Calculated properties

compound; system; theory; remark; result
gas-phase dissociation Fe(CO)3(thf)⁺ → Fe(CO)2(thf) + CO⁺; thf: tetrahydrofuran; ωB97M-V//ωB97X-D3(BJ); "not checked against measurements; a ground state's spin is unsure; spin-contaminated"; energy of dissociation at 0 K 9.69 eV
O vacancy in the vicinity of the a-Al2O3/a-ZrO2 interface; z = 1.9 Å into amorphous Al2O3, with z = 0 at interface 1; r2SCAN; "one site in one model; one charge is only metastable; includes a wider rearrangement of the stack; a lower structure may be missing; the same calculation in HSE06 missed its lab check"; defect level (+2/+1) above EV of a-ZrO2 5.01 eV
reaction Ru(tmm)(CO)3* → Ru(CH2C(CH)CH2)(CO)3* + H* on Al-terminated RuAl(100) precovered with 5.0 C2H5 per nm²; 1.61 nm² cell, tmm: trimethylenemethane; rev-vdW-DF2; "this method missed its lab check on clean surfaces' barriers; it binds differently on the clean surface"; transition-state energy relative to that on the clean surface, both referenced to the gas phase 2.38 eV
the aqueous cleavage of the Si-C bond of Si(OH)3-CF3 (a cluster model of a low-k film, as made or after a plasma) by HF; 3 further explicit waters, etchant at 1 mol/L, associative path; r2SCAN-D4/SMD//B3LYP-D4; this method missed its lab check; "overall free-energy barrier ΔG‡ (25 °C, largest climb from the reactants or any earlier minimum) 78.8 kJ/mol; log10 k (Eyring, per bond, k in s⁻¹, 25 °C, 1 M etchant) -1.0"
B-doped silica glass with B/Si = 4/15 (simulated as Si30B8O72); one N2 molecule; r2SCAN on r2SCAN+rVV10 geometries; "not checked against measurements; the glass is a bond-switching model"; "median permeation activation energy EP (5 cells, maximum along the most favorable pathway through the glass, measured from the free gas) 0.96 eV; activation energy for diffusion, from the most stable site to the top of the easiest path through the glass (median of 5 cells) 1.07 eV"
non-crystalline Ga2O3; "Ga atom (bonded to 5 O; to 4 O without the defect; 3.44 Å from the defect) at interstitial H (charge -1; as H on metal; nearest metals Ga at 1.5 Å, Ga at 2.5 Å, Ga at 2.8 Å, Ga at 3.0 Å and Ga at 3.2 Å)"; HSE06 on r2SCAN geometries; "such values missed their lab check; a learned potential made the glass; usually not the lowest form at this charge; includes a lasting rearrangement of the glass"; ⁷¹Ga quadrupole coupling constant (C_Q) 18.1 MHz
β-Si3N4(0001) with 6.0 NH2 and 6.0 NH per nm²; band of the N-H stretch of weakly hydrogen-bonded NH2 bonded to Si (one mode per cell) at the reacting site after the step N-H* + HfI4 → N-HfI3* + HI, 1.5 nm² cell; PBEsol; the product may have lower forms; mean bond length ⟨r⟩ of the stretching bonds 1.028 Å
free-standing rock-salt (Fm-3m) AlN(100) slab with 8 cation layers; cell: 2×2, cell area: 32 Å², HF uptake: 2 per face per cell; one-shot HSE06 on r2SCAN+rVV10 orbitals and geometries; not checked against measurements; polymorph energy of the parent crystal versus bulk wurtzite (P63mc) 314.4 meV per cation
La:ZrO2 in the antipolar Pbca phase, 12.5 cation% La, with compensating V_O on 3.12% of O sites; epitaxial constraint: polar phase (001), biaxial strain 0%, orientation of lowest energy for this phase, 1 SQS, Zr28La4O62; HSE06 on r2SCAN+rVV10 geometries; "not checked against measurements; the polar phase is strongly distorted"; "offset of the highest occupied level from that of the polar Pca2_1 film, aligned at the anions -0.03 eV; E_CBM − E_CBM(polar Pca21 film), aligned at the anions -0.05 eV"
SiO2(101) (α-cristobalite, 4.9 single silanols/nm²); "band of the Si-O stretch of OH bonded to Si (the higher in wavenumber of 2 such; one mode per cell) at the reacting site before the step Zn-O-H* + Hf(NMe2)4 → Zn-O-Hf(NMe2)3* + HNMe2 (earlier: ZnMe2 binds at O-H and loses Me as CH4, then H2O replaces the grafted group's Me with OH, releasing CH4), slab model with a cell area of 1.6 nm²"; PBEsol; "not checked against measurements; rough, from few k-points"; total in-plane IR intensity per cell (both components added) 130 km/mol
Si–O bond-breaking reaction in the etching of SiO2 by aqueous HF2⁻ with NH4⁺, modeled by the Si(OSiH3)(OH)F-OSiH3 cluster; 1 M pre-complexed etchant, +3 explicit H2O, associative route; LC-ωPBE-D3(BJ)/SMD//B3LYP-D4; this method missed its lab check; "overall free-energy barrier ΔG‡ (25 °C, largest climb from the reactants or any earlier minimum) 46.0 kJ/mol; log10 of the Eyring rate constant per bond (s⁻¹) at 25 °C and 1 M preassociated etchant 4.7"
H2O* → OH* + H* on EtCp-precovered Mo(110) (2.3 EtCp/nm²); periodic surface cell of 1.75 square nanometres; rev-vdW-DF2; "this method missed its lab check on clean surfaces' barriers; the clean surface's cell may differ in width"; transition-state energy relative to that on the clean surface, both referenced to the gas phase 0.22 eV